Computed values

orthorhombic Ni2Si [Pnma, No. 62], random substitution of silicon by nickel, 6.2 per 100 lattice sites, or 19% of the Si sites, atoms at rest, averaged over directions by LDA + Kubo-Greenwood on PBEsol geometries (remark: not checked against measurements) -> residual resistivity ρ0 78.0 μΩ·cm, specific residual resistivity of the defects ρ0/c 12 μΩ cm per % of sites
the reaction CH2C(O)CH2O* → CH2C(CH2)O* + O* on Cu(111) by r2SCAN+rVV10//rev-vdW-DF2 (remark: the same calculation in rev-vdW-DF2 missed its lab check) -> activation energy (Ea) relative to the adsorbed reactant state 1.13 eV
AlH2F* → AlHF* + H* on the Al-terminated RuAl(100) surface by rev-vdW-DF2 -> d(Al–H) at the transition state for the bond being cleaved 3.70 Å, absolute value of the transition-state imaginary frequency, frozen slab 263 cm-1, net atomic Bader charges summed over the adsorbate in the transition state -0.52 e, zero-point energy contribution to the forward activation barrier -0.09 eV
cubic AlPt [P213, No. 198], suspended (100)-oriented film, 0.24 nm in thickness,, 2 atomic layers, both faces Al/Pt-terminated and cut 0.92 Å above the next Al/Pt layer by r2SCAN (remark: not checked against measurements) -> energy per atom relative to the bulk crystal at 0 K 1.014 eV per atom, excess energy per unit nominal surface area at 0 K 1.37 J m-2
amorphous InGaZnO4 of low density (5.53 g/cm³), In atom (bonded to 6 O; 3.75 Å from the defect) at interstitial H (charge -1; as H on metal; nearest metals In at 1.8 Å, In at 2.3 Å, Ga at 3.2 Å, Zn at 3.5 Å and Ga at 3.5 Å) by LAK on r2SCAN geometries (remark: such values missed their lab check, which had only other elements; a learned potential made the glass; usually not the lowest form at this charge; the sign means little, as η is near 1) -> quadrupole coupling constant C_Q of ¹¹⁵In 209 MHz
α-cristobalite SiO2(101) with 4.9 single Si-OH groups per nm², reaction O-SiMe3* + WF6 → O-WF5* + SiMe3F (inhibitor's displacement; following O-H* + SiMe3(NMe2) → O-SiMe3* + HNMe2; the grafted Si is bonded to one O of the surface), 1.63 nm² cell by transition-state theory on HSE06-D3(BJ)//r2SCAN+rVV10 (remark: not checked against measurements; a higher saddle may lie on the way) -> log rate (base 10, s⁻¹ per free site) with the gas at 1 Torr as the initial state, at 100 °C -22.8, log rate (base 10, s⁻¹ per free site) with the gas at 1 Torr as the initial state, at 200 °C -18.2, log rate (base 10, s⁻¹ per free site) with the gas at 1 Torr as the initial state, at 300 °C -15.2, log rate (base 10, s⁻¹ per free site) with the gas at 1 Torr as the initial state, at 400 °C -13.0, base-10 logarithm of the rate constant (s⁻¹) at 100 °C, with the adsorbed state as the initial state -17.4, base-10 logarithm of the rate constant (s⁻¹) at 200 °C, with the adsorbed state as the initial state -11.7
unsupported ultrathin film of rutile-phase TiO2 (P42/mnm) consisting of 6 cation planes parallel to (101), 2×1 cell, with 2 NH3 taken up on each face per 50 Å² cell by r2SCAN+rVV10 (remark: not checked against measurements) -> longitudinal surface stress along the 9.17 Å edge of the surface cell (negative if compressive) 0.01 N/m, surface stress component perpendicular to the 9.17 Å axis (positive in tension) -0.43 N/m, shear surface stress along the 9.17 Å cell edge (absolute value) 0.01 N/m
wurtzite ZnO with 16.7% Mg on the cation sublattice, (0001) film at -1% biaxial strain, one quasi-random Zn40Mg8O48 cell, single domain by PBEsol (remark: not checked against measurements) -> elastic stiffness constant C11 202 GPa, elastic stiffness constant C12 124 GPa, elastic stiffness constant C13 110 GPa, elastic stiffness constant C33 224 GPa, elastic stiffness constant C44 36 GPa
EtSH adsorbed on Si(100)-(2×1), with one OH and one H on each dimer, and every OH on the same side of the row, coverage 0.85 per nm², intact by r2SCAN+rVV10 -> smallest H-acceptor separation among adsorbate-donated S-H···O hydrogen bonds 2.11 Å
Si-terminated HfSi(210) slab with O2 adsorbed (bulk axes b < c < a) by optB88-vdW//rev-vdW-DF2 (remark: the same calculation in rev-vdW-DF2 missed its lab check on binding energies; some starts fell apart, so it may be short-lived) -> Gibbs free energy change on adsorption (harmonic) at 200 °C and 10 Pa -1.79 eV, Gibbs free energy change on adsorption (harmonic) at 300 °C and 10 Pa -1.55 eV, Gibbs free energy change on adsorption (harmonic) at 400 °C and 10 Pa -1.32 eV
Zn(acac) adsorbed on Ni(111), acac: acetylacetonate by rev-vdW-DF2 -> net charge of the adsorbed species by Bader analysis 0.07 e, adsorbate-induced work function change, one adsorbate per 0.85 nm² -1.38 eV, upper end of the adsorbate's harmonic vibrational spectrum 3111 cm-1
the reaction HCOOH* → COOH* + H* on Co(0001) by harmonic transition-state theory on optB88-vdW//rev-vdW-DF2 (remark: the same calculation in rev-vdW-DF2 missed its lab check on barriers; the barrier may be far too high, as the path may not begin at the reactant's lowest pose) -> lg(k_fwd/s⁻¹) at 200 °C 7.8, lg(k_fwd/s⁻¹) at 300 °C 8.5, lg(k_fwd/s⁻¹) at 400 °C 9.1, log10 of the reverse reaction rate per site in s⁻¹ at unit coverages and 300 °C 5.2, log10 of the reactive sticking probability at 300 °C -2.1
Cl/Si(110), neutral P atom on Si's site, 1.25 nm² cell by r2SCAN+rVV10 (remark: includes the strain of a crowded layer) -> ⟨d(P–host)⟩ for the bonds of P in the top atomic layer 2.31 Å, average phosphorus–host bond length (phosphorus in the second atomic layer) 2.32 Å, mean P–host bond distance with P in the 3rd atomic layer 2.34 Å, mean length of the P atom's bonds to the host (in the fourth atomic layer) 2.35 Å, average bond length between a P atom in the sixth atomic layer and its host neighbors 2.35 Å, mean length of the P atom's bonds to the host (in the top atomic layer, without that site's Cl) 2.26 Å
fluorinated α-Al2O3(0001) with 15.3 F/nm², reaction Al* + 3 F* + 2 NH3(g) → Al vacancy + AlF3(NH3)2(g) at a top Al atom (originally bonded to 3 O and 3 F), 1.37 nm² cell by r2SCAN+rVV10 (remark: not checked against measurements) -> overall ΔE per removed atom 2.01 eV
adsorbate-free Ru(0001), Zn atom (bonded to 3 Ru of the surface) of the adsorbed product of the step ZnEt* → Zn* + Et* (earlier: ZnEt2 dissociates at its bond to Et), coverage 0.99 per nm² by r2SCAN on r2SCAN+rVV10 geometries (remark: the product may have lower forms) -> Bader effective charge of zinc in the ground state 0.17 e, Bader charge of Zn with the core hole (hole charge included) 0.32 e, adsorbate Bader electron gain in the core-hole state (overstates charge transfer) 0.85
zinc-blende InP, Ir(In), net spin 2 μB at charge 0 and 3 μB at charge -1 by HISS + one-dimensional multiphonon theory with HSE06 coupling (remark: the spin is unsure; such values missed their lab check badly, and real capture can be far faster) -> direct multiphonon electron capture cross-section at 300 K, charge state 0 1.7e-19 cm²